First-principles data

With HSE, we obtain for TaRh2Co (Ama2) a density of states within about 0.2 eV of the Fermi level of 0.487 states/eV per atom.
Calculations on ordered Sn₀.₅Si₀.₅Sb₀.₂₅P₀.₂₅As₀.₅ (C2) with WC yield a density of states within about 0.2 eV of the Fermi level of 0.175 states/eV per atom.